Simulation summary

1. K2CdSnI6 [R3], -2% biaxial strain in the (0001) plane: HSE06 computed band gap 1.84 eV
2. ScYN$_{2}$ [C2/m, monoclinic]: TPSS (remark: doubtful: the gap is so narrow that the bands may be crossed or inverted) computed band gap 0.13 eV